{"formula": "cubic potassium trifluorozincate", "xc": "HSE06", "computed lowest direct bandgap [eV]": 8.072}
{"formula": "Na3HF2", "sg": "No. 71", "case": "+0.8% uniaxial strain along [001]", "xc": "r2SCAN+D3(BJ)", "computed lowest direct bandgap [eV]": 6.025}